{"formula": "monoclinic Hf2Ta3Si4", "sg": "#14", "xc": "r2SCAN meta-GGA", "computed Eg (with SOC) [eV]": 0.00}
{"formula": "trigonal Ba3Fe2ZrO8", "sg": "#164", "xc": "r²SCAN+U", "avg. Bader charge (Ba) [e]": 1.58, "avg. Bader charge (Fe) [e]": 1.74, "avg. Bader charge (Zr) [e]": 2.63, "avg. Bader charge (O) [e]": -1.36}
{"formula": "orthorhombic CsYMnTe3", "sg": "#63", "xc": "r²SCAN+rVV10", "magnitude of ms(Mn) with SOC [μB]": 4.26}
{"formula": "orthorhombic YScGe2", "sg": "#38", "xc": "r2SCAN meta-GGA", "atomic volume [Å3/atom]": 21.0}
{"formula": "hexagonal TmAgSi", "sg": "#189", "xc": "HSE06 hybrid DFT", "remark": "4f levels left out", "computed band gap [eV]": 0.00}
{"formula": "C12H4Cl4S4", "sg": "P21/c", "xc": "r2SCAN meta-GGA", "r2SCAN band gap before spin-orbit correction [eV]": 2.32}
{"formula": "Mg2InAl", "sg": "P4/mmm", "xc": "r2SCAN meta-GGA", "rigidity modulus [GPa]": 26.9, "E [GPa]": 69.0, "Poisson ratio": 0.28, "ρ [g/cm^3]": 3.80, "hydrostatic bulk modulus [GPa]": 53.2, "universal anisotropy index (5G_V/GR + KV/KR − 6)": 0.13}
{"formula": "Ca4Pt3Ag", "sg": "R-3m", "xc": "r2SCAN meta-GGA", "platinum 5d occupation number per atom": 9.5, "EF-referenced center of mass of the occupied Pt 5d partial DOS [eV]": -2.78, "silver 4d occupation number per atom": 9.9, "EF-referenced center of mass of the occupied Ag 4d partial DOS [eV]": -5.20}
{"formula": "CoNpF6", "sg": "R-3m", "xc": "r²SCAN+U", "fluorine 2p occupation number per atom": 5.5, "VBM-referenced center of mass of the occupied F 2p partial DOS [eV]": -3.83}
{"formula": "monoclinic KNaCe2Se4", "sg": "#10", "xc": "r²SCAN+rVV10", "mean K Bader volume [Å3]": 20.1, "mean Na Bader volume [Å3]": 10.8, "mean Ce Bader volume [Å3]": 21.4, "mean Se Bader volume [Å3]": 40.5}
{"formula": "BaRhGa3", "sg": "Imma", "xc": "r2SCAN meta-GGA", "plasma energy ħω_p [eV]": 2.02, "root-mean-square Fermi velocity [×10⁵ m/s]": 3.19, "ρλ [×10⁻¹⁶ Ω m²]": 40.9, "minimum unscreened plasma frequency [eV]": 1.95, "ħω_p (max) [eV]": 2.06, "figure of merit ρλ along the optimal transport axis [×10⁻¹⁶ Ω m²]": 39.3}
{"formula": "hexagonal La6RuGa2", "sg": "#189", "xc": "r2SCAN meta-GGA", "gallium 4s occupation number per atom": 1.2, "EF-referenced center of mass of the occupied Ga 4s partial DOS [eV]": -5.65, "gallium 4p occupation number per atom": 2.2, "EF-referenced center of mass of the occupied Ga 4p partial DOS [eV]": -1.05}
{"formula": "cubic ordered SrSe0.25S0.75", "sg": "#221", "xc": "r²SCAN+rVV10", "dNN(Sr–S) [Å]": 3.04, "dNN(Sr–Se) [Å]": 3.04}
{"formula": "monoclinic KAcRhO3", "sg": "#12", "xc": "r2SCAN meta-GGA", "net spin moment [μB/atom]": 0.00}
{"formula": "monoclinic Mg2TiNbN4", "sg": "#10", "xc": "r2SCAN meta-GGA", "dNN(Ti–N) [Å]": 2.11, "dNN(Nb–N) [Å]": 2.12, "dNN(Mg–N) [Å]": 2.19}
{"formula": "hexagonal TiFeP", "sg": "#189", "xc": "r2SCAN meta-GGA", "logarithmic derivative of the magnetic moment with respect to volume": 1.93, "hydrostatic bulk modulus [GPa]": 185}
{"formula": "trigonal Na3Cr2H9", "sg": "#164", "xc": "r2SCAN meta-GGA", "effective mass of electrons in the (001) plane [m_0]": 1.0, "me*[001] [m_0]": 1.1}
{"formula": "CePtSi2", "sg": "Cmcm", "xc": "r2SCAN meta-GGA", "plasma energy ħω_p [eV]": 2.86, "root-mean-square Fermi velocity [×10⁵ m/s]": 2.95, "ρλ [×10⁻¹⁶ Ω m²]": 20.6, "minimum unscreened plasma frequency [eV]": 2.40, "ħω_p (max) [eV]": 3.11, "figure of merit ρλ along the optimal transport axis [×10⁻¹⁶ Ω m²]": 17.9}
{"formula": "tetragonal BaPt2Bi2", "sg": "#139", "xc": "r²SCAN+rVV10", "avg. Bader charge (Ba) [e]": 1.30, "avg. Bader charge (Pt) [e]": -0.95, "avg. Bader charge (Bi) [e]": 0.30}
{"formula": "tetragonal Ti4VBi2", "sg": "#140", "xc": "r2SCAN meta-GGA", "σ_abs/V for a small spherical nanoparticle in water at λ = 400–700 nm [μm²/μm³]": 12, "σ_abs/V for a small spherical nanoparticle in water at λ = 700–1350 nm [μm²/μm³]": 3.5}
{"formula": "orthorhombic Ag2GeSiS4", "sg": "#31", "xc": "r²SCAN shifted to the HSE06 gap", "static refractive index n(0)": 2.62, "high-frequency dielectric constant": 6.87, "589 nm refractive index": 2.85, "long-wavelength birefringence": 0.398, "birefringence at 589 nm": 0.606, "direct-transition absorption onset at α = 1 × 10⁴ cm⁻¹ [eV]": 2.97}
{"formula": "monoclinic K3Pr2TbSe6", "sg": "#12", "xc": "r²SCAN+rVV10 shifted to the HSE06 gap", "index of refraction at 589 nm for light polarized perpendicular to the ab-plane": 2.32, "refractive index for 589 nm light polarised parallel to the b-axis": 2.51, "a-axis refractive index at 589 nm": 2.51}
{"formula": "monoclinic CuScSnS3", "sg": "#11", "xc": "r2SCAN meta-GGA", "elastic stiffness constant C44 [GPa]": 10.4, "elastic stiffness constant C55 [GPa]": 35.8, "elastic stiffness constant C66 [GPa]": 34.0, "elastic stiffness constant C15 [GPa]": -6.2, "elastic stiffness constant C25 [GPa]": -0.9, "elastic stiffness constant C35 [GPa]": -6.3}
{"formula": "La6FeGa2", "sg": "P-62m", "xc": "r2SCAN meta-GGA", "DOS at EF [per eV per atom]": 0.68}